Calculated properties

r²SCAN predicts that a substitutional Bi impurity at the Sb site in Sc₂AsSb (No. 194) (1 out of 8) (remark: doubtful) has a DOS within ~0.4 eV of E_F of 0.208 states/eV per atom.